Calculated properties

formula  space group  case  theory  remark  result
BAs  F-43m  in shear on (111) along [11-2], other stresses relaxed  r2SCAN meta-GGA  -  shear modulus (at small strain) 123 GPa
Pt(111) whose terrace holds 0.9 O atoms per nm²  -  etch step *Pt + *O → PtO(g) (the Pt is an adatom, and takes O from the terrace), 1.07 nm² surface cell  rev-vdW-DF2//r2SCAN+rVV10  not checked against measurements; its electronic state is in doubt  activation barrier 0.50 eV
amorphous organosilicate dielectric (SiCOH) containing one -CH3 group per silicon atom (simulated as Si<sub>22</sub>C<sub>22</sub>O<sub>33</sub>H<sub>66</sub>)  -  reaction Si-O + H2 → Si-H + H-O of one molecule with one Si-O bond, at the bond with the lowest TS energy found  PBE0-D3(BJ) on r2SCAN+rVV10 geometries  barely checked against measurements; the glass is a bond-switching model; probably about 0.2 eV too low, to judge by coupled cluster on molecules  activation barrier (from the molecule's lowest state beside the bond) 2.51 eV
adsorbate-free Mo(110) surface  -  ordered monolayer of the alkyne C14H26 (R-C≡CH → RCC* + ½ H2, R = dodecyl), 4.09 × 10¹⁴ molecules/cm², 2 per cell  rev-vdW-DF2  this kind of calculation missed its lab check  monolayer thickness (from the uncoated surface's top atom to the molecules', not counting H) 13.2 Å
4H-SiC  P63mc  P on Si's site next to interstitial H, on the hexagonal site of Si, net spin 1 μB at charge +1 and 0 μB at charge 0, in a metastable form at charge +1  HSE06 hybrid DFT  one charge is never the lowest (negative U); such values missed their lab check  emission width at 0 K (electron capture at charge +1) 0.49 eV
gaseous AlMe(SiMe3)⁻  -  anion of: methyl(trimethylsilyl)aluminium  ωB97M-V//ωB97X-D3(BJ)  -  ground-state spin multiplicity 1
gas-phase dissociation GeCl2(NEtMe)⁻ → GeCl(NEtMe) + Cl⁻  -  -  ωB97M-V//ωB97X-D3(BJ)  not checked against measurements  dissociation energy at 0 K 1.44 eV
Cs<sub>7</sub>O  P-6m2  r²SCAN geometry  HSE06 + Boltzmann transport with a constant relaxation time  the same calculation in r2SCAN missed its lab check on Hall coefficients for a constant mean free path  ordinary weak-field Hall coefficient at 295 K (negative if electron-like) (field along a) -15.8 ×10⁻¹⁰ m³/C; ordinary weak-field Hall coefficient at 295 K (negative if electron-like) (field along c) -4.42 ×10⁻¹⁰ m³/C; ordinary weak-field Hall coefficient at 295 K (negative if electron-like) (averaged over directions) -12.0 ×10⁻¹⁰ m³/C
HI adsorbed on hydroxylated anatase TiO2(001), with 4.7 terminal OH per nm²  -  coverage 0.78 per nm², reacted: split into I (on Ti) and H (on O), 1 I-H bond opened  r2SCAN+rVV10  not checked against measurements; the real surface's reconstruction is left out; other products may be lower  reactive adsorption energy from the gas (negative if exothermic) -0.91 eV
free-standing (01-12)-cut membrane of corundum-structured Ga<sub>2</sub>O<sub>3</sub> (R-3c) comprising 7 cationic layers  -  bare slab, Miller indices for a 5.0 × 5.0 × 13.4 Å cell  r2SCAN+rVV10  not checked against measurements  mean cation Bader charge in cation layer 1 (counted from the face with the higher vacuum level) 1.86 e; mean cation Bader charge in cation layer 2 (counted from the face with the higher vacuum level) 1.97 e; mean cation Bader charge in cation layer 3 (counted from the face with the higher vacuum level) 1.97 e; mean cation Bader charge in cation layer 4 (counted from the face with the higher vacuum level) 1.98 e; mean cation Bader charge in cation layer 5 (counted from the face with the higher vacuum level) 1.98 e; mean cation Bader charge in cation layer 6 (counted from the face with the higher vacuum level) 1.96 e
electron-attachment-induced cleavage of vapor-phase SiH<sub>2</sub>FI into neutral SiH<sub>2</sub>I and the atomic fluorine anion  -  -  ωB97M-V//ωB97X-D3(BJ)  not checked against measurements  thermochemical threshold energy at 0 K 3.09 eV
initially clean Cu(111) after adsorption of 4.6 O atoms per nm²  -  0.66 nm² surface cell  r2SCAN+rVV10  -  number of broken back bonds in the cell 0.0
the gas-phase dissociative ionization e⁻ + Al(MeCp)Me → AlMe⁺ + MeCp + 2 e⁻  -  -  r2SCAN-D4//ωB97X-D3(BJ)  not checked against measurements  thermochemical threshold energy at 0 K 9.69 eV
O vacancy at the 180° domain wall on (010) in polar orthorhombic (Pca2₁) HfO<sub>2</sub>  -  DW: locally Pbca (tetragonal pattern inverted, polar layers in register), charge: 0, defect position in nonpolar parent cell: (0.25, 0.75, 0.25), site: 3-fold O, DW area per defect: 106 Å²  r2SCAN on r2SCAN+rVV10 geometries  not checked against measurements  binding energy to the wall (positive if they attract) 0.011 eV; size of its energy difference between the two domains 0.002 eV
Ta  Im-3m  unsupported (111) film with a thickness of 0.48 nm, made, 5-layer slab  r2SCAN meta-GGA  not checked against measurements; magnetic here, unlike the bulk, perhaps spuriously  excess energy over the bulk crystal (0 K) 1.387 eV/atom; excess energy per nominal surface area (0 K) 2.93 J/m²
H interstitial in amorphous In-Ga-O (In:Ga = 1:1)  -  charge -1, H bonded to an O whose neighbours are Ga at 1.98 Å, Ga at 2.04 Å, In at 2.44 Å, next O at 1.61 Å from the H  r2SCAN meta-GGA  a learned potential made the glass; this method's wavenumbers just missed their lab check  harmonic O-H stretch wavenumber 2976 cm-1; O-H bond length 1.001 Å; Bader charge of H 0.62 e